Compound, Symmetry, Theory, Magnitude of the volume change on melting [%], Latent heat of melting per unit mass [kJ/kg]
Na3ScF6, P21/c, PET-MAD corrected by r2SCAN, 10.7, 296